Compound & Symmetry & System & Functional & Result \\
\hline
L12 Ti$_3$Au & - & - & r2SCAN meta-GGA & DOS within ~0.2 eV of E$_F$ 1.473 states/eV per atom; average v$_F$ 1.929 10⁵ m/s \\
cubic intermetallic Fe$_3$In & Pm$\bar{3}$n, no. 223 & on the lattice of Fe3Cd & v2-sregTM & DOS within ~0.2 eV of E$_F$ 0.562 states/eV per atom; spin polarization P close to the Fermi level -26.11 %; largest local spin magnetic moment μ$_{spin}$ 2.568 μB \\